Relaxed structures from a DFT study of interstitial Co in Ge4Se3S (P-1)

They can include metastable forms and reference structures, such as a clean host or a free molecule. Learned potentials proposed many of the starting structures, and made any amorphous part.

A periodic cell (1 Co, 32 Ge, 8 S and 24 Se atoms, charge +1), relaxed in DD-RSH-CAM:
65
Lattice="-11.7588 0.0165 -0.0215 3.5389 -2.9523 -10.8487 -3.7098 -11.5476 0.0072" pbc="T T T"
Ge -5.874 -13.424 -9.559
Ge -1.091 -7.625 -9.627
Ge -11.736 -13.399 -9.521
Ge -3.492 -10.533 -9.493
Ge -6.94 -7.662 -9.538
Ge 1.361 -4.768 -9.46
Ge -9.325 -10.54 -9.446
Ge -4.495 -4.792 -9.441
Se -6.005 -10.906 -9.257
Se -3.595 -7.976 -9.308
Se -1.159 -5.11 -9.266
Se -8.358 -13.793 -9.231
Se -2.489 -13.768 -9.201
Se -0.112 -10.88 -9.223
Se -9.447 -8 -9.248
Se -7.02 -5.137 -9.236
S -8.882 -10.901 -7.082
S -3.13 -10.566 -7.102
Se -0.635 -7.915 -7.066
S -4.081 -5.153 -7.083
S -9.955 -5.071 -7.087
Se -6.515 -8.009 -7.029
Se -1.714 -2.27 -7.021
Se -7.588 -2.207 -7.037
Ge -6.484 -10.54 -6.754
Ge -0.714 -10.402 -6.826
Ge -3.988 -7.619 -6.772
Ge -9.888 -7.497 -6.753
Ge -1.727 -4.824 -6.754
Ge -7.544 -4.736 -6.757
Ge -8.794 -13.308 -6.748
Ge 0.764 -2.093 -6.73
Co -2.325 -11.723 -5.298
Ge -10.251 -9.743 -4.176
Ge -7.895 -6.952 -4.175
Ge -2.033 -6.953 -4.171
Ge -11.26 -3.956 -4.158
Ge -5.397 -4.002 -4.169
Ge -3.087 -1.226 -4.218
Ge -4.475 -9.674 -4.067
Se -11.253 -6.486 -3.876
Ge -8.845 -1.261 -3.898
Se -10.127 -12.305 -3.819
Se -4.273 -12.221 -3.799
S -7.881 -9.363 -3.818
S -2.06 -9.398 -3.798
Se -5.371 -6.534 -3.838
S -3.012 -3.624 -3.822
S -8.87 -3.599 -3.743
Se -10.791 -9.356 -1.684
Se -8.333 -6.502 -1.655
Se -2.461 -6.49 -1.656
Se -11.812 -3.587 -1.686
Se -5.898 -3.623 -1.656
Se -3.487 -0.711 -1.695
Se -4.929 -9.346 -1.585
Se -9.372 -0.705 -1.522
Ge -13.293 -9.692 -1.437
Ge -7.446 -9.724 -1.438
Ge -2.581 -3.952 -1.442
Ge -10.848 -6.829 -1.35
Ge -4.975 -6.812 -1.322
Ge -8.41 -3.989 -1.331
Ge -5.952 -1.111 -1.285
Ge -0.122 -1.098 -1.275

A periodic cell (1 Co, 32 Ge, 8 S and 24 Se atoms, charge +1, net moment 2 μB), relaxed in DD-RSH-CAM:
65
Lattice="-11.7588 0.0165 -0.0215 3.5389 -2.9523 -10.8487 -3.7098 -11.5476 0.0072" pbc="T T T"
Ge -6.929 -7.659 -9.561
Ge -1.099 -7.581 -9.635
Ge -11.76 -13.423 -9.498
Ge -5.883 -13.408 -9.538
Ge -9.299 -10.572 -9.472
Ge -3.504 -10.477 -9.53
Ge 1.388 -4.803 -9.47
Ge -4.493 -4.78 -9.442
Se -6.01 -10.876 -9.265
Se -0.095 -10.883 -9.281
Se -9.424 -8.041 -9.273
Se -3.611 -7.917 -9.335
Se -1.145 -5.07 -9.252
Se -8.374 -13.779 -9.222
Se -2.488 -13.814 -9.152
Se -7.017 -5.13 -9.245
S -3.08 -10.42 -7.152
S -8.886 -10.916 -7.094
Se -0.595 -7.858 -7.098
S -9.887 -5.161 -7.112
S -4.102 -5.124 -7.087
Se -6.514 -7.993 -7.044
Se -7.623 -2.203 -7.016
Se -1.754 -2.212 -7.009
Ge -0.648 -10.322 -6.912
Ge -6.486 -10.53 -6.767
Ge -3.98 -7.576 -6.784
Ge -9.82 -7.546 -6.777
Ge -7.514 -4.754 -6.761
Ge -1.741 -4.736 -6.751
Ge -8.819 -13.32 -6.741
Ge 0.745 -2.317 -6.679
Co -2.377 -11.688 -5.349
Ge -10.25 -9.737 -4.171
Ge -7.891 -6.969 -4.178
Ge -2.014 -6.966 -4.207
Ge -5.406 -3.999 -4.17
Ge -3.107 -1.236 -4.231
Ge -11.295 -3.963 -4.138
Ge -4.521 -9.646 -4.022
Se -11.244 -6.507 -3.884
Ge -8.814 -1.296 -3.865
Se -10.127 -12.317 -3.789
S -7.876 -9.376 -3.815
S -2.073 -9.437 -3.807
Se -5.369 -6.538 -3.84
S -3.022 -3.623 -3.829
Se -4.333 -12.223 -3.74
S -8.873 -3.612 -3.738
Se -10.8 -9.365 -1.682
Se -8.332 -6.508 -1.655
Se -2.453 -6.495 -1.689
Se -3.492 -0.718 -1.691
Se -4.943 -9.351 -1.555
Se -11.824 -3.593 -1.628
Se -5.899 -3.635 -1.648
Se -9.365 -0.715 -1.512
Ge -13.298 -9.699 -1.431
Ge -7.46 -9.735 -1.424
Ge -2.586 -3.955 -1.435
Ge -10.85 -6.837 -1.349
Ge -4.96 -6.807 -1.319
Ge -8.411 -3.999 -1.319
Ge -5.947 -1.121 -1.251
Ge -0.122 -1.108 -1.208

A periodic cell (32 Ge, 8 S and 24 Se atoms), relaxed in HSE06:
64
Lattice="-11.7588 0.0165 -0.0215 3.5389 -2.9523 -10.8487 -3.7098 -11.5476 0.0072" pbc="T T T"
Ge -11.754 -13.418 -9.522
Ge -5.878 -13.425 -9.515
Ge -6.973 -7.64 -9.531
Ge -1.094 -7.64 -9.535
Ge -9.325 -10.555 -9.442
Ge -3.446 -10.56 -9.44
Ge -4.535 -4.779 -9.448
Ge 1.346 -4.785 -9.44
Se -8.372 -13.8 -9.214
Se -2.495 -13.803 -9.2
Se -5.963 -10.899 -9.213
Se -0.082 -10.906 -9.2
Se -9.463 -8.026 -9.226
Se -3.59 -8.023 -9.239
Se -7.053 -5.115 -9.225
Se -1.176 -5.116 -9.215
S -8.867 -10.913 -7.074
S -2.993 -10.912 -7.072
S -9.961 -5.132 -7.093
S -4.08 -5.14 -7.082
Se -6.543 -7.978 -7.03
Se -0.67 -7.979 -7.027
Se -7.628 -2.198 -7.028
Se -1.751 -2.204 -7.021
Ge -8.819 -13.318 -6.725
Ge -2.942 -13.317 -6.71
Ge -6.491 -10.518 -6.733
Ge -0.617 -10.519 -6.722
Ge -9.914 -7.534 -6.737
Ge -4.026 -7.547 -6.736
Ge -7.583 -4.742 -6.741
Ge -1.703 -4.748 -6.73
Ge -10.23 -9.736 -4.128
Ge -4.353 -9.738 -4.116
Ge -2.024 -6.95 -4.128
Ge -7.908 -6.936 -4.139
Ge -11.295 -3.96 -4.136
Ge -5.436 -3.956 -4.119
Ge -8.986 -1.172 -4.14
Ge -3.114 -1.158 -4.134
Se -10.179 -12.278 -3.827
Se -4.306 -12.28 -3.83
S -1.973 -9.353 -3.772
S -7.854 -9.343 -3.781
Se -11.265 -6.504 -3.842
Se -5.391 -6.499 -3.837
S -8.924 -3.57 -3.767
S -3.057 -3.563 -3.782
Se -11.853 -3.578 -1.663
Se -9.431 -0.671 -1.654
Se -10.762 -9.359 -1.649
Se -4.885 -9.36 -1.635
Se -8.338 -6.46 -1.643
Se -2.468 -6.454 -1.638
Se -5.959 -3.593 -1.634
Se -3.553 -0.678 -1.639
Ge -13.281 -9.692 -1.426
Ge -7.402 -9.692 -1.414
Ge -8.474 -3.933 -1.4
Ge -2.609 -3.927 -1.418
Ge -10.836 -6.835 -1.336
Ge -4.961 -6.833 -1.34
Ge -6.045 -1.064 -1.331
Ge -0.166 -1.072 -1.336

A periodic cell (32 Ge, 8 S and 24 Se atoms), relaxed in DD-RSH-CAM:
64
Lattice="-11.7588 0.0165 -0.0215 3.5389 -2.9523 -10.8487 -3.7098 -11.5476 0.0072" pbc="T T T"
Ge -11.768 -13.409 -9.541
Ge -5.89 -13.413 -9.534
Ge -3.457 -10.55 -9.457
Ge -6.967 -7.644 -9.54
Ge -1.097 -7.635 -9.543
Ge -9.325 -10.555 -9.446
Ge -4.524 -4.783 -9.444
Ge 1.35 -4.783 -9.438
Se -8.383 -13.797 -9.207
Se -2.502 -13.801 -9.2
Se -5.977 -10.884 -9.218
Se -0.091 -10.899 -9.203
Se -9.464 -8.023 -9.227
Se -3.596 -8.015 -9.223
Se -7.047 -5.117 -9.227
Se -1.173 -5.11 -9.217
S -8.879 -10.909 -7.068
S -3.004 -10.901 -7.073
S -9.951 -5.129 -7.084
S -4.077 -5.133 -7.065
Se -6.548 -7.972 -7.025
Se -0.673 -7.973 -7.028
Se -7.631 -2.195 -7.037
Se -1.755 -2.197 -7.025
Ge -8.823 -13.314 -6.704
Ge -2.947 -13.303 -6.696
Ge -6.499 -10.517 -6.721
Ge -0.627 -10.513 -6.713
Ge -9.91 -7.534 -6.728
Ge -4.025 -7.538 -6.711
Ge -7.575 -4.738 -6.738
Ge -1.698 -4.741 -6.719
Ge -7.912 -6.942 -4.158
Ge -8.985 -1.169 -4.151
Ge -3.105 -1.173 -4.155
Ge -10.24 -9.737 -4.137
Ge -4.356 -9.744 -4.13
Ge -2.027 -6.946 -4.142
Ge -11.305 -3.954 -4.142
Ge -5.431 -3.968 -4.139
Se -10.177 -12.279 -3.825
Se -4.296 -12.289 -3.822
S -1.978 -9.351 -3.78
S -7.86 -9.345 -3.789
Se -11.264 -6.499 -3.845
Se -5.388 -6.514 -3.835
S -8.93 -3.571 -3.778
S -3.05 -3.579 -3.791
Se -11.839 -3.586 -1.65
Se -9.431 -0.672 -1.651
Se -10.766 -9.36 -1.643
Se -4.884 -9.366 -1.635
Se -8.342 -6.464 -1.647
Se -2.464 -6.461 -1.641
Se -5.951 -3.601 -1.638
Se -3.541 -0.689 -1.645
Ge -13.288 -9.688 -1.423
Ge -7.405 -9.705 -1.413
Ge -8.471 -3.934 -1.396
Ge -2.606 -3.929 -1.412
Ge -10.844 -6.833 -1.332
Ge -4.962 -6.838 -1.323
Ge -6.034 -1.072 -1.317
Ge -0.163 -1.075 -1.307

A periodic cell (1 Co, 32 Ge, 8 S and 24 Se atoms, charge +2, net moment 3 μB), relaxed in HSE06:
65
Lattice="-11.7588 0.0165 -0.0215 3.5389 -2.9523 -10.8487 -3.7098 -11.5476 0.0072" pbc="T T T"
Ge -11.828 -13.371 -9.636
Ge -5.983 -13.364 -9.606
Ge -3.522 -10.529 -9.526
Ge -6.95 -7.708 -9.52
Ge -1.058 -7.659 -9.519
Ge 1.339 -4.758 -9.491
Ge -9.349 -10.535 -9.426
Ge -4.455 -4.757 -9.448
Se -2.579 -13.769 -9.32
Se -6.964 -5.164 -9.346
Se -8.441 -13.78 -9.171
Se -6.036 -10.855 -9.23
Se -0.117 -10.9 -9.189
Se -9.457 -7.999 -9.164
Se -3.579 -8.006 -9.221
Se -1.139 -5.129 -9.187
S -3.052 -10.902 -7.104
S -9.8 -5.099 -7.114
S -4.059 -5.12 -7.064
Se -7.619 -2.315 -7.119
Se -1.82 -2.178 -7.063
Ge -3.143 -13.205 -6.957
S -8.901 -10.886 -7.044
Se -6.543 -7.961 -7.014
Se -0.678 -8.014 -7
Ge -7.335 -4.892 -6.896
Ge -8.812 -13.267 -6.65
Ge -0.631 -10.555 -6.712
Ge -6.512 -10.51 -6.718
Ge -9.925 -7.575 -6.661
Ge -4.028 -7.526 -6.698
Ge -1.69 -4.741 -6.713
Co -9.617 -3.084 -5.845
Ge -10.243 -9.729 -4.113
Ge -4.382 -9.723 -4.099
Ge -7.889 -6.941 -4.126
Ge -2.052 -6.93 -4.094
Ge -5.423 -3.991 -4.118
Ge -3.106 -1.174 -4.118
Ge -11.374 -3.99 -4.001
Ge -8.977 -1.097 -4.008
Se -10.196 -12.274 -3.815
Se -4.309 -12.272 -3.842
S -7.87 -9.348 -3.787
S -2 -9.335 -3.753
Se -11.279 -6.485 -3.812
Se -5.371 -6.528 -3.836
S -3.039 -3.582 -3.777
S -8.959 -3.538 -3.657
Se -4.896 -9.36 -1.617
Se -10.781 -9.335 -1.632
Se -8.324 -6.515 -1.61
Se -2.484 -6.457 -1.604
Se -5.886 -3.617 -1.612
Se -11.874 -3.542 -1.613
Se -3.569 -0.697 -1.642
Se -9.484 -0.636 -1.612
Ge -7.419 -9.702 -1.42
Ge -13.306 -9.639 -1.416
Ge -2.645 -3.927 -1.403
Ge -0.236 -1.016 -1.356
Ge -10.844 -6.824 -1.29
Ge -4.977 -6.832 -1.323
Ge -6.045 -1.087 -1.307
Ge -8.33 -4.048 -1.164

A periodic cell (1 Co, 32 Ge, 8 S and 24 Se atoms, charge +1, net moment 2 μB), relaxed in HSE06:
65
Lattice="-11.7588 0.0165 -0.0215 3.5389 -2.9523 -10.8487 -3.7098 -11.5476 0.0072" pbc="T T T"
Ge -3.57 -10.469 -9.659
Ge -1.09 -7.646 -9.574
Ge -11.706 -13.455 -9.53
Ge -5.882 -13.415 -9.545
Ge -9.285 -10.564 -9.471
Ge -6.963 -7.655 -9.538
Ge 1.379 -4.841 -9.455
Ge -4.507 -4.795 -9.439
Se -2.456 -13.85 -9.276
Se -6.036 -10.883 -9.274
Se -0.053 -10.927 -9.281
Se -3.605 -7.978 -9.276
Se -8.358 -13.805 -9.207
Se -9.455 -8.039 -9.249
Se -7.03 -5.132 -9.221
Se -1.145 -5.13 -9.236
S -3.008 -10.918 -7.268
S -8.873 -10.917 -7.097
Se -0.66 -8.002 -7.063
S -4.051 -5.155 -7.075
S -9.942 -5.134 -7.108
Se -6.54 -7.984 -7.038
Se -7.611 -2.212 -7.039
Se -1.721 -2.212 -7.05
Ge -2.93 -13.336 -6.865
Ge -0.584 -10.515 -6.876
Ge -6.487 -10.523 -6.769
Ge -4.018 -7.572 -6.761
Ge -9.894 -7.538 -6.758
Ge -1.677 -4.764 -6.754
Ge -8.813 -13.32 -6.736
Ge -7.561 -4.748 -6.748
Co -2.288 -11.426 -5.084
Ge -7.901 -6.955 -4.166
Ge -2.009 -6.969 -4.2
Ge -3.094 -1.205 -4.184
Ge -10.253 -9.739 -4.138
Ge -4.474 -9.697 -4.053
Ge -5.415 -3.981 -4.146
Ge -11.304 -3.927 -4.138
Se -11.258 -6.481 -3.876
Se -5.386 -6.523 -3.853
Ge -8.869 -1.212 -3.873
Se -10.143 -12.299 -3.798
S -7.88 -9.361 -3.8
S -3.027 -3.602 -3.814
Se -4.293 -12.232 -3.743
S -2.065 -9.428 -3.747
S -8.894 -3.551 -3.748
Se -10.782 -9.355 -1.663
Se -8.351 -6.47 -1.659
Se -2.461 -6.5 -1.701
Se -11.824 -3.602 -1.654
Se -3.503 -0.7 -1.681
Se -4.933 -9.341 -1.583
Se -5.922 -3.612 -1.647
Se -9.369 -0.716 -1.477
Ge -13.275 -9.715 -1.385
Ge -7.44 -9.718 -1.424
Ge -10.863 -6.824 -1.364
Ge -4.966 -6.815 -1.352
Ge -8.434 -3.953 -1.364
Ge -2.587 -3.967 -1.441
Ge -5.968 -1.1 -1.291
Ge -0.124 -1.115 -1.232

A periodic cell (1 Co, 32 Ge, 8 S and 24 Se atoms, charge +2, net moment 3 μB), relaxed in DD-RSH-CAM with forces of up to 0.11 eV/Å left:
65
Lattice="-11.7588 0.0165 -0.0215 3.5389 -2.9523 -10.8487 -3.7098 -11.5476 0.0072" pbc="T T T"
Ge -11.83 -13.359 -9.683
Ge -5.986 -13.362 -9.65
Ge -3.525 -10.549 -9.578
Ge -1.02 -7.638 -9.558
Ge -6.966 -7.701 -9.533
Ge 1.334 -4.756 -9.525
Ge -4.471 -4.743 -9.464
Ge -9.349 -10.548 -9.447
Se -6.981 -5.16 -9.358
Se -2.584 -13.756 -9.329
Se -3.561 -8.009 -9.253
Se -8.44 -13.774 -9.193
Se -0.119 -10.887 -9.21
Se -6.039 -10.85 -9.243
Se -9.46 -8.015 -9.173
Se -1.146 -5.115 -9.191
S -3.079 -10.861 -7.152
S -9.789 -5.149 -7.163
Se -7.577 -2.309 -7.175
S -8.895 -10.885 -7.05
S -4.079 -5.098 -7.071
Se -1.849 -2.158 -7.094
Ge -3.177 -13.159 -6.964
Se -0.687 -8.005 -7.018
Se -6.562 -7.943 -7.016
Ge -7.323 -4.9 -6.905
Ge -0.649 -10.553 -6.718
Ge -6.512 -10.504 -6.712
Ge -9.931 -7.594 -6.652
Ge -4.065 -7.48 -6.653
Ge -1.697 -4.726 -6.698
Ge -8.797 -13.265 -6.645
Co -9.6 -3.098 -5.867
Ge -10.237 -9.741 -4.118
Ge -4.371 -9.73 -4.113
Ge -7.91 -6.918 -4.118
Ge -2.035 -6.943 -4.098
Ge -5.458 -3.97 -4.1
Ge -3.119 -1.165 -4.134
Ge -11.386 -3.982 -3.953
Ge -8.99 -1.101 -3.977
Se -4.308 -12.28 -3.863
Se -5.379 -6.519 -3.857
Se -10.194 -12.292 -3.803
S -7.869 -9.336 -3.795
S -1.991 -9.347 -3.758
Se -11.263 -6.497 -3.8
S -3.064 -3.569 -3.784
S -8.985 -3.535 -3.628
Se -10.786 -9.37 -1.627
Se -4.9 -9.364 -1.631
Se -8.307 -6.554 -1.578
Se -2.477 -6.446 -1.609
Se -11.881 -3.551 -1.565
Se -5.844 -3.633 -1.566
Se -3.545 -0.688 -1.649
Se -9.47 -0.637 -1.577
Ge -7.427 -9.693 -1.417
Ge -13.315 -9.645 -1.402
Ge -2.66 -3.912 -1.398
Ge -0.229 -1.018 -1.358
Ge -10.83 -6.854 -1.278
Ge -4.969 -6.835 -1.337
Ge -6.021 -1.098 -1.294
Ge -8.213 -4.151 -0.816

A periodic cell (1 Co, 32 Ge, 8 S and 24 Se atoms, net moment 1 μB), relaxed in DD-RSH-CAM:
65
Lattice="-11.7588 0.0165 -0.0215 3.5389 -2.9523 -10.8487 -3.7098 -11.5476 0.0072" pbc="T T T"
Ge -6.91 -7.681 -9.567
Ge -1.085 -7.564 -9.609
Ge -11.768 -13.417 -9.497
Ge -5.855 -13.409 -9.522
Ge -9.313 -10.597 -9.46
Ge 1.39 -4.802 -9.459
Ge -3.468 -10.477 -9.438
Ge -4.468 -4.788 -9.443
Se -5.992 -10.879 -9.264
Se -0.111 -10.882 -9.257
Se -9.411 -8.065 -9.277
Se -3.594 -7.903 -9.337
Se -6.999 -5.147 -9.256
Se -8.35 -13.783 -9.239
Se -1.141 -5.053 -9.238
Se -2.487 -13.826 -9.126
S -8.87 -10.933 -7.091
S -3.133 -10.361 -7.093
Se -0.585 -7.881 -7.088
S -9.852 -5.188 -7.12
S -4.09 -5.105 -7.092
Se -6.492 -8.017 -7.049
Se -7.579 -2.239 -7.026
Se -1.725 -2.203 -7
Ge -0.696 -10.357 -6.853
Ge -8.783 -13.345 -6.756
Ge -6.468 -10.553 -6.77
Ge -9.809 -7.568 -6.788
Ge -3.952 -7.609 -6.791
Ge -7.478 -4.785 -6.776
Ge -1.735 -4.725 -6.731
Ge 0.787 -2.258 -6.627
Co -2.398 -11.71 -5.345
Ge -10.268 -9.735 -4.168
Ge -7.9 -6.957 -4.184
Ge -2.033 -6.972 -4.199
Ge -11.307 -3.953 -4.155
Ge -5.405 -3.997 -4.175
Ge -3.103 -1.221 -4.235
Ge -4.481 -9.701 -4.065
Se -11.258 -6.506 -3.895
Ge -8.878 -1.246 -3.928
Se -10.161 -12.306 -3.805
S -7.889 -9.359 -3.814
S -2.062 -9.415 -3.792
Se -5.377 -6.53 -3.83
S -8.899 -3.593 -3.765
S -3.025 -3.617 -3.828
Se -4.34 -12.243 -3.734
Se -10.803 -9.362 -1.677
Se -8.346 -6.494 -1.668
Se -2.455 -6.485 -1.677
Se -5.936 -3.615 -1.669
Se -3.515 -0.701 -1.689
Se -4.939 -9.361 -1.578
Se -11.839 -3.594 -1.622
Se -9.389 -0.702 -1.522
Ge -13.31 -9.692 -1.428
Ge -7.46 -9.726 -1.43
Ge -10.858 -6.831 -1.373
Ge -8.45 -3.98 -1.376
Ge -2.598 -3.947 -1.431
Ge -4.96 -6.821 -1.311
Ge -5.979 -1.099 -1.298
Ge -0.139 -1.1 -1.216

A periodic cell (1 Co, 32 Ge, 8 S and 24 Se atoms, net moment 3 μB), relaxed in DD-RSH-CAM:
65
Lattice="-11.7588 0.0165 -0.0215 3.5389 -2.9523 -10.8487 -3.7098 -11.5476 0.0072" pbc="T T T"
Ge -6.913 -7.668 -9.597
Ge -1.092 -7.552 -9.631
Ge -11.762 -13.441 -9.48
Ge -5.872 -13.394 -9.529
Ge -9.295 -10.596 -9.468
Ge -3.502 -10.435 -9.507
Ge 1.413 -4.803 -9.48
Ge -4.473 -4.769 -9.441
Se -6.012 -10.862 -9.262
Se -0.102 -10.893 -9.275
Se -9.401 -8.071 -9.286
Se -3.614 -7.863 -9.346
Se -8.369 -13.762 -9.227
Se -6.999 -5.13 -9.249
Se -1.127 -5.05 -9.246
Se -2.477 -13.827 -9.104
S -8.882 -10.923 -7.086
S -3.119 -10.34 -7.146
Se -6.496 -7.998 -7.061
Se -0.566 -7.856 -7.098
S -9.845 -5.213 -7.131
S -4.108 -5.087 -7.087
Se -7.624 -2.223 -6.998
Se -1.739 -2.18 -7.002
Ge -0.673 -10.319 -6.909
Ge -6.481 -10.536 -6.755
Ge -9.771 -7.581 -6.788
Ge -3.964 -7.573 -6.794
Ge -7.483 -4.785 -6.767
Ge -8.818 -13.336 -6.743
Ge -1.735 -4.691 -6.743
Ge 0.767 -2.375 -6.622
Co -2.413 -11.711 -5.384
Ge -10.26 -9.741 -4.182
Ge -7.899 -6.976 -4.191
Ge -2.002 -6.969 -4.223
Ge -5.406 -3.992 -4.169
Ge -3.117 -1.222 -4.241
Ge 0.421 -3.978 -4.146
Ge -4.531 -9.663 -4.021
Se -11.226 -6.518 -3.913
Ge -8.832 -1.279 -3.866
Se -10.123 -12.334 -3.798
S -7.884 -9.382 -3.812
S -2.081 -9.444 -3.815
Se -5.368 -6.539 -3.845
S -8.904 -3.606 -3.764
S -3.031 -3.612 -3.827
Se -4.34 -12.233 -3.71
Se -10.803 -9.365 -1.691
Se -8.344 -6.509 -1.663
Se -2.444 -6.5 -1.697
Se -5.917 -3.638 -1.65
Se -3.512 -0.726 -1.682
Se -4.947 -9.357 -1.551
Se -11.832 -3.587 -1.579
Se -9.379 -0.713 -1.487
Ge -13.304 -9.703 -1.432
Ge -7.472 -9.744 -1.417
Ge -10.863 -6.832 -1.369
Ge -8.439 -3.999 -1.358
Ge -2.58 -3.951 -1.418
Ge -4.952 -6.81 -1.324
Ge -5.972 -1.121 -1.264
Ge -0.129 -1.103 -1.15

A periodic cell (1 Co, 32 Ge, 8 S and 24 Se atoms, charge -1), relaxed in DD-RSH-CAM:
65
Lattice="-11.7588 0.0165 -0.0215 3.5389 -2.9523 -10.8487 -3.7098 -11.5476 0.0072" pbc="T T T"
Ge -5.894 -13.396 -9.558
Ge -11.763 -13.41 -9.483
Ge -6.923 -7.7 -9.519
Ge -1.073 -7.643 -9.541
Ge -9.308 -10.641 -9.427
Ge -4.464 -4.793 -9.39
Ge 1.391 -4.819 -9.423
Se -8.376 -13.78 -9.261
Se -6.05 -10.87 -9.322
Ge -3.482 -10.511 -9.323
Se -9.428 -8.079 -9.258
Se -3.592 -7.936 -9.348
Se -7.004 -5.159 -9.237
Se -1.134 -5.121 -9.211
Se -2.486 -13.83 -9.124
Se -0.124 -10.907 -9.139
S -8.867 -10.954 -7.102
S -9.88 -5.195 -7.093
S -4.103 -5.088 -7.071
S -3.638 -10.357 -6.989
Se -6.474 -8.049 -7.017
Se -0.628 -7.997 -7.015
Se -7.582 -2.255 -7.013
Se -1.716 -2.195 -7.023
Ge -8.768 -13.316 -6.774
Ge -6.273 -10.599 -6.784
Ge -3.921 -7.815 -6.802
Ge -9.868 -7.604 -6.77
Ge -7.502 -4.793 -6.761
Ge -11.997 -10.465 -6.673
Ge -1.786 -4.732 -6.728
Ge 0.803 -2.108 -6.637
Co -2.292 -11.449 -5.48
Ge -2.013 -6.968 -4.255
Ge -3.077 -1.204 -4.263
Ge -10.235 -9.736 -4.232
Ge -7.884 -6.96 -4.194
Ge -5.406 -3.991 -4.198
Ge 0.438 -3.955 -4.2
Ge -4.481 -9.696 -4.035
Ge -8.906 -1.182 -4.012
Se -11.247 -6.505 -3.91
Se -10.162 -12.288 -3.846
Se -4.292 -12.242 -3.784
S -7.85 -9.353 -3.811
S -2.067 -9.404 -3.806
Se -5.374 -6.523 -3.817
S -3.03 -3.601 -3.826
S -8.926 -3.538 -3.813
Se -10.81 -9.344 -1.693
Se -8.356 -6.464 -1.688
Se -2.455 -6.483 -1.688
Se -11.837 -3.578 -1.658
Se -5.948 -3.592 -1.689
Se -3.528 -0.695 -1.7
Se -9.398 -0.691 -1.583
Se -4.936 -9.343 -1.547
Ge -13.302 -9.678 -1.434
Ge -7.465 -9.717 -1.431
Ge -10.874 -6.818 -1.381
Ge -2.588 -3.953 -1.431
Ge -8.47 -3.942 -1.422
Ge -4.951 -6.797 -1.301
Ge -5.999 -1.076 -1.323
Ge -0.146 -1.089 -1.258

A periodic cell (1 Co, 32 Ge, 8 S and 24 Se atoms, charge -1, net moment 2 μB), relaxed in DD-RSH-CAM:
65
Lattice="-11.7588 0.0165 -0.0215 3.5389 -2.9523 -10.8487 -3.7098 -11.5476 0.0072" pbc="T T T"
Ge -5.897 -13.378 -9.554
Ge -1.084 -7.631 -9.557
Ge -11.758 -13.435 -9.477
Ge -6.945 -7.678 -9.539
Ge -9.303 -10.644 -9.44
Se -3.612 -7.89 -9.356
Ge -4.478 -4.765 -9.392
Ge 1.406 -4.839 -9.445
Se -6.071 -10.853 -9.335
Ge -3.511 -10.461 -9.342
Se -9.441 -8.089 -9.276
Se -8.388 -13.747 -9.249
Se -0.121 -10.918 -9.163
Se -7.018 -5.131 -9.224
Se -1.129 -5.114 -9.218
Se -2.472 -13.853 -9.108
S -8.883 -10.93 -7.099
S -9.89 -5.216 -7.109
S -4.115 -5.042 -7.075
S -3.685 -10.283 -6.998
Se -6.499 -8.031 -7.031
Se -0.63 -7.99 -7.032
Se -7.62 -2.232 -6.996
Se -1.704 -2.171 -7.025
Ge -8.795 -13.3 -6.763
Ge -6.303 -10.587 -6.788
Ge -3.945 -7.762 -6.805
Ge -9.863 -7.608 -6.782
Ge -11.94 -10.45 -6.727
Ge -7.519 -4.784 -6.745
Ge -1.788 -4.697 -6.742
Ge 0.825 -2.204 -6.633
Co -2.288 -11.464 -5.54
Ge -1.981 -6.961 -4.267
Ge -3.075 -1.21 -4.271
Ge -10.226 -9.743 -4.236
Ge -7.889 -6.971 -4.191
Ge -5.404 -3.982 -4.196
Ge 0.423 -3.963 -4.24
Ge -4.532 -9.669 -4.004
Se -11.216 -6.536 -3.932
Ge -8.864 -1.24 -3.92
Se -10.131 -12.317 -3.825
Se -4.273 -12.232 -3.776
S -7.843 -9.376 -3.804
S -2.078 -9.423 -3.82
Se -5.371 -6.519 -3.828
S -8.919 -3.578 -3.797
S -3.031 -3.603 -3.833
Se -10.808 -9.361 -1.705
Se -8.346 -6.497 -1.674
Se -2.443 -6.485 -1.704
Se -5.938 -3.62 -1.676
Se -3.501 -0.711 -1.699
Se -11.834 -3.568 -1.635
Se -4.942 -9.346 -1.525
Se -9.378 -0.71 -1.515
Ge -13.291 -9.695 -1.43
Ge -7.472 -9.734 -1.422
Ge -10.872 -6.833 -1.393
Ge -8.464 -3.981 -1.395
Ge -2.574 -3.946 -1.425
Ge -4.943 -6.789 -1.313
Ge -5.968 -1.107 -1.298
Ge -0.131 -1.091 -1.213
